Calculated properties

Crystal & Space group & System & Method & DOS within ~0.4 eV of E_F [states/eV per atom] \\
\hline
ordered W₀.₅Mo₀.₅N & C2/m & [010] axis strained uniaxially by +0.8% & GGA-PBE & 0.444 \\